DFT results

compound & system & functional & remark & isotropic hyperfine interaction with the ²⁹Si nucleus [MHz] & anisotropic ²⁹Si hyperfine constant b (A∥ = a + 2b) [MHz] \\
\hline
Si & $\mathrm{Ge_{Si}}$-$\mathrm{Si_{i}}$ complex, charge -1, spin 1/2, about Cs symmetry, nucleus: Si with 4 Si at 2.35 to 2.47 Å and 1 Ge at 2.53 Å, 2.53 Å from the atom with the most spin, mean of 2 alike & hybrid DFT (HSE06) & probably depends on the cell's size; sensitive to the k-mesh; the isotropic part lacks core polarization & 21.3 & 0.69 \\